DFT results

r²SCAN-D4//ωB97X-D3(BJ) run on the gas-phase dissociation Ta(CF3)Cl4 → TaCl4 + CF3 (remark: not checked against measurements) finished: bond dissociation energy (BDE) at 0 K = 2.11 eV
ωB97M-V//ωB97X-D3(BJ) run on reaction WOCl(g) → WCl(g) + O(g) (remark: not checked against measurements) finished: bond dissociation energy (BDE) at 0 K = 7.45 eV